Calculated properties

| formula | symmetry | theory | calculated energy band gap [eV] |
|---|---|---|---|
| MgBaO2 | Cmcm, no. 63 | DFT-HSE06 | 4.7 |
| MgBe2Te3 | Cc | G0W0 with spin-orbit coupling | 3.1 |
| ordered Mg0.25Hg0.75S | P-43m, no. 215 | an optimally tuned hybrid with spin-orbit coupling | 1.6 |
| CrSiF6 | P-1 | r2SCAN+U | 2.0 |